DFT results

| Crystal | Space group | Case | Method | Remark | Result |
|---|---|---|---|---|---|
| model structure 3 for the SiO2-on-Si(001) system | - | Si atom (bonded to 4 Si at 2.35 to 2.39 Å; 2.3 Å from the defect's centre; 3.3 Å into the Si from the interface) at a Si vacancy (charge -1; spin moment 1 μB; 4.8 Å into the Si from the interface) in a stack | r2SCAN ΔSCF on HSE06 geometries | atoms' shifts narrowly missed their lab check; one small model of the interface; the mean of any spin-split line; atoms move off their sites; the frozen core made Si's shifts 12% too large in test molecules | Si 2p core-level shift relative to the mean binding energy inside defect-free Si -0.41 eV |
| elemental silicon | - | zinc in an interstitial position, charge +2, atom: Si with 4 Si at 2.36 to 2.42 Å and 1 Zn at 2.46 Å, 2.5 Å from the defect | PBEsol ΔSCF on r2SCAN geometries | such values missed their lab check; one k-point can split like atoms by about 0.3 eV; the frozen core may make Si's shifts 10 to 20% too large; less sure, as charge may have moved towards the hole | Si 2p core-level shift relative to the perfect crystal 0.91 eV |
| 4H-carborundum | P6_3mc, No. 186 | carbon vacancy adjacent to a fluorine dopant on a carbon site, 4H polytype, charge -1, on the C site with 4 Si at 1.89 Å, atom: Si with 2 C at 2.19 to 2.20 Å, 3 Si at 2.31 to 2.44 Å and 1 F at 2.58 Å, 1.0 Å from the defect | PBEsol ΔSCF on r2SCAN geometries | such values missed their lab check; the frozen core may make Si's shifts 10 to 20% too large | ΔEB(Si 2p) relative to the same site in the perfect lattice -1.30 eV; Si 2p core-level binding energy shift relative to the average over Si sites in the perfect crystal -1.28 eV |
| orthorhombic Hf0.5Zr0.5O2(100) film on an amorphous SiO2 substrate | - | Si atom (bonded to 4 O at 1.58 to 1.62 Å; 5.9 Å into the amorphous SiO2 from the interface) in a stack | r2SCAN ΔSCF on HSE06 geometries | atoms' shifts narrowly missed their lab check; one small model of the interface; the alloy is an ordered stand-in; the frozen core made Si's shifts 12% too large in test molecules | ΔEB(Si 2p) referenced to the average line position inside the a-SiO2 layer -0.17 eV |
| model 4 of a 4H-SiC slab with SiO2-covered polar surfaces | - | Si atom (bonded to 4 C at 1.85 to 1.89 Å; 1.9 Å from the defect's centre; 1.4 Å into the 4H-SiC from the interface at the C face (000-1) of 4H-SiC) at a C dangling bond (backed by three Si) (charge 0; spin moment 1 μB; 0.9 Å into the 4H-SiC from the interface at the C face (000-1) of 4H-SiC) in a stack | HSE06 ΔSCF | atoms' shifts narrowly missed their lab check; one small model of the interface; the mean of any spin-split line; the frozen core made Si's shifts 12% too large in test molecules | Si 2p BE shift vs. the same atom without the defect -0.05 eV |
| a-Y2O3-coated a-SiO2 | - | Si atom (bonded to 4 O at 1.60 to 1.61 Å; 5.7 Å into the amorphous SiO2 from the interface) in a stack | PBEsol ΔSCF on HSE06 geometries | atoms' shifts narrowly missed their lab check; one small model of the interface; the frozen core made Si's shifts 12% too large in test molecules | ΔEB(Si 2p) referenced to the average line position inside the a-SiO2 layer -0.16 eV; Si 2p XPS shift (initial-state part, referenced to the average peak position inside the amorphous SiO2 film) -0.14 eV; total minus initial-state Si 2p core-level shift (both relative to the mean line inside the amorphous SiO2) -0.02 eV |
| SiO2 on Si0.75Ge0.25(001) strained to Si | - | Si atom (bonded to 3 O at 1.62 to 1.63 Å and 1 Si at 2.33 Å; 0.5 Å into the Si0.75Ge0.25 from the interface) in a stack | PBEsol ΔSCF on HSE06 geometries | atoms' shifts narrowly missed their lab check; one small model of the interface; the alloy is an ordered stand-in; the frozen core made Si's shifts 12% too large in test molecules | Si 2p binding energy shift relative to the average inside the Si0.75Ge0.25 layer 1.97 eV; initial-state component of the silicon 2p chemical shift from the mean peak position inside the Si0.75Ge0.25 0.80 eV; screening contribution to the Si 2p binding energy shift relative to the average in the Si0.75Ge0.25 interior 1.17 eV |
| Hf0.5Zr0.5O2/SiO2 on a (001)-oriented silicon substrate | - | Si atom (bonded to 3 O at 1.61 to 1.66 Å and 1 Si at 2.51 Å; 1.2 Å from the defect's centre; 2.4 Å into the amorphous SiO2 from the Si/SiO2 interface at the channel's upper face) at an O vacancy (charge 0; 2.2 Å into the amorphous SiO2 from the Si/SiO2 interface at the channel's upper face) in a stack | HSE06 ΔSCF | atoms' shifts narrowly missed their lab check; one small model of the interface; the frozen core made Si's shifts 12% too large in test molecules; includes this model's interface dipole | Si 2p core-level shift relative to the mean binding energy inside defect-free Si 3.07 eV |